DFT results

SrGeF (space group R3̄m) by PBEsol => ΔHf -2.2 eV/atom
Sc₂ZnO (space group R3̄m) by r2SCAN => ΔHf -1.7 eV/atom
MnPd4CuGa2 (space group P4/mmm) by PET-OMat-S (machine-learned potential) => ΔHf -0.5 eV/atom
HgAgPS₂O₂ (space group C2) by PBEsol => ΔHf -0.8 eV/atom
Hf2PtSe4Te2 (space group Cm) by r2SCAN+D3(BJ) => ΔHf -1.0 eV/atom
AlNi₂Pt₃ (space group Cmmm) by PBEsol => ΔHf -0.5 eV/atom
BiTi₂Sb₃ (space group Fmm2) by r2SCAN => ΔHf -0.3 eV/atom
Fe₃Nb (space group Pm3̄m) by MS-B86bl => ΔHf 0.0 eV/atom
NaKFrP (space group P3̄m1) by PBEsol => ΔHf -0.2 eV/atom
SnCaSrO₄ (space group Cmcm) by r2SCAN => ΔHf -2.6 eV/atom
NiTaGe (space group Pnma) by HSE06 (remark: doubtful: it includes the strain energy of another functional's geometry) => ΔHf -0.5 eV/atom
LaNiNb2O7I (space group P4/mmm) by MS-PBEl (remark: doubtful: it includes the strain energy of another functional's geometry) => ΔHf -2.4 eV/atom
Sc₄AsTe₃ (space group Cmmm) by PBEsol => ΔHf -1.3 eV/atom
Rh₃Nb₂ (space group I4/mmm) by PET-OMat-S (machine-learned potential) => ΔHf -0.4 eV/atom
Rh₅Y₂P₂ (space group P4/mmm) by TM (remark: doubtful: it includes the strain energy of another functional's geometry) => ΔHf -1.0 eV/atom
B₃N₂As (space group Fmm2) by SOGGA (remark: doubtful: it includes the strain energy of another functional's geometry) => ΔHf -0.3 eV/atom
In5AlN4P2 (space group R3) by PET-OMAD-S (machine-learned potential) => ΔHf -0.1 eV/atom
IrMgCsCl₆ (space group P312) by PBEsol => ΔHf -1.4 eV/atom
AuLaSb (space group P6₃/mmc) by PBEsol => ΔHf -1.0 eV/atom
HfGeSe (space group P4/nmm) by PET-MAD-S 1.6 (machine-learned potential) => ΔHf -1.0 eV/atom
Cd₂SrP₂ (space group P3̄m1) by MACE-MPA-0 (machine-learned potential) => ΔHf -0.6 eV/atom
AlNi₂ (space group I4/mcm) by RPA@r2SCAN => ΔHf -0.2 eV/atom
Hg₅SSeTe₃ (space group R3m) by LDA (remark: doubtful: it includes the strain energy of another functional's geometry) => ΔHf -0.1 eV/atom
Ir2RhAl4 (space group R-3m) by LDA (remark: doubtful: it includes the strain energy of another functional's geometry) => ΔHf -0.9 eV/atom